Simulation summary

Compound & Case & Theory & Remark & Atoms-in-molecules (AIM) charge of the reacting O atom at the transition state [e] & Atoms-in-molecules (AIM) charge of the reacting H atom at the transition state [e] & Atoms-in-molecules (AIM) charge of the reacting Ru atom at the transition state [e] & Atoms-in-molecules (AIM) charge of the reacting C atom at the transition state [e] \\
\hline
model SiOCH: methylated a-SiO$_2$, 2.8 Si-CH$_3$ nm⁻², 1.4 OH nm⁻² & reaction O-H* + Ru(tmm)(CO)3 → O-Ru(CO)3(tmm·H)* (Ru(tmm)(CO)3 = tricarbonyl(trimethylenemethane)ruthenium) at a full inhibitor layer of butyl(dimethylamino)dimethylsilane (bound by SiMe2(nBu)(NMe2) + H* → SiC6H15* + C2H7N; 0.7 per nm²), 1.45 nm² supercell & r²SCAN+rVV10 & an unconfirmed saddle; one patch of a glass that a learned potential made; the slab may have a lower form & -1.47 & 0.60 & 0.95 & -0.15 \\